* (010)-oriented monoclinic HfO₂ between two (001)-oriented TiN electrodes with O added at an areal density of 7.5 nm⁻², Ti atom (bonded to 5 N at 2.00 to 2.17 Å; 2.2 Å from the defect's centre; 4.5 Å into the electrode from the electrode's outer plane) at an N vacancy (4.4 Å into the electrode from the electrode's outer plane) in a stack: LAK ΔSCF on r2SCAN geometries (remark: atoms' shifts narrowly missed their lab check; one small model of the interface) XPS binding-energy shift of Ti 2p from the same atom's defect-free value -0.18 eV
* monolayer of WS2, one impact of a neutral 25 eV H atom, incident along the normal, aimed at a point 0.1 Å from the highest W atom, on a line that passes 1.77 Å from S at the top and 1.80 Å from S at the top, slab at 0 K, at the moment of the greatest force on the projectile: r2SCAN+rVV10 on r2SCAN geometries (remark: not checked against measurements; one trajectory, not a mean) potential energy with respect to the substrate at rest and the projectile at infinite separation 24.41 eV
* reaction NiCp(NO)* → Ni(cyclo[CCHCHCHCH])(NO)* + H* on Ni/Si-terminated NiSi(111) precovered with 2.6 Si per nm², 1.16 nm² cell: optB88-vdW//rev-vdW-DF2 (remark: the same calculation in rev-vdW-DF2 missed its lab check on clean surfaces' barriers; an adsorbed state may be short-lived) forward activation barrier from the adsorbed reactant 1.34 eV
* EtSH adsorbed on AlN(0001), with three F for every four top Al atoms, coverage 1.00 per nm², intact: r2SCAN+rVV10 (remark: the slab has an unscreened polarization field; a bond of the surface opens) net atoms-in-molecules (Bader) charge on the adsorbate 0.07 e, E_vac(after adsorption) − E_vac(before adsorption) -0.02 eV